Computed values

The band of the torsion of OH bonded to Zr (one mode per cell) at the reacting site before the step Zr-O-H* + HfCl4 → Zr-O-HfCl3* + HCl (earlier: ZrCl4 binds at O-H and loses Cl as HCl, then H2O replaces the grafted group's Cl with OH, releasing HCl (three times)) on SiO$_{2}$(101) (α-cristobalite, 4.9 single silanols/nm²) (1.6 nm² cell) was studied in r2SCAN+rVV10 (remark: such values missed their lab check in r2SCAN+rVV10; less sure, as it couples to atoms that were held), where its ω$_{harm}$ equals 440 cm⁻¹ and its harmonic frequency of the deuterated isotopologue (D replacing H) equals 330 cm⁻¹.